{"compound": "GdBiO3", "space_group": "R-3", "method": "r2SCAN, with HSE06's ε∞", "ω_max(Γ) with LO–TO splitting [cm⁻¹]": 611}
{"compound": "orthorhombic CaMoO3", "method": "r2SCAN+U, with HSE06's ε∞", "ω_max(Γ) with LO–TO splitting [cm⁻¹]": 744}
{"compound": "MgNi3O4", "space_group": "Pm-3m", "method": "r2SCAN+U, with HSE06's ε∞", "ω_max(Γ) with LO–TO splitting [cm⁻¹]": 623}
{"compound": "orthorhombic perovskite NdVO3", "method": "r2SCAN, with HSE06's ε∞", "ω_max(Γ) with LO–TO splitting [cm⁻¹]": 709}